Computed values

## trigonal ordered Sc₀.₅Al₀.₅N (No. 156), (112̄0) surface, 5.0 Å film
PET-OMat-S (machine-learned potential) results
surface formation energy: 1.57 J m⁻²

## trigonal Rb₂LiAlF₆ (No. 164), (112̄0) surface, 5.9 Å film
r²SCAN results
surface formation energy: 0.31 J m⁻²

## trigonal CsRbZn₂P₂ (No. 164), (112̄0) surface, 6.1 Å film
HISS results
remark: doubtful: it includes the strain energy of another functional's geometry
surface formation energy: 0.44 J m⁻²

## RbHg2InTe4 (I222), (010) surface, 8.8 Å film
PET-MAD-S 1.6 (machine-learned potential) results
surface formation energy: 0.13 J m⁻²

## tetragonal Ag₂Al (No. 129), (100) surface, 4.3 Å film
PET-OMat-S (machine-learned potential) results
surface formation energy: 0.92 J m⁻²

## PdGa (P213), (001) surface, 12.2 Å film
HSE06 results
remark: doubtful: it includes the strain energy of another functional's geometry
surface formation energy: 1.16 J m⁻²

## orthorhombic BaIn₂Ga (No. 38), (010) surface, 12.6 Å film
PET-OMAD-S (machine-learned potential) results
surface formation energy: 0.42 J m⁻²

## monoclinic Au₃InGaSb (No. 11), (100) surface, 7.7 Å film
rev-vdW-DF2 results
remark: doubtful: it includes the strain energy of another functional's geometry
surface formation energy: 0.78 J m⁻²

## FeZn2 (Cmcm), (010) surface, 13.9 Å film
r²SCAN results
remark: doubtful
surface formation energy: 1.47 J m⁻²

## rhombohedral MgSc₂Hf (No. 166), (101̄0) surface, 3.7 Å film
HSE06 results
remark: doubtful: it includes the strain energy of another functional's geometry
surface formation energy: 1.27 J m⁻²

## tetragonal Fr₂HgF₂Cl₂ (No. 139), (100) surface, 9.9 Å film
PET-MAD-S 1.6 (machine-learned potential) results
surface formation energy: 0.25 J m⁻²

## tetragonal PtNi₂Cu₅ (No. 139), (100) surface, 5.4 Å film
r²SCAN results
surface formation energy: 2.00 J m⁻²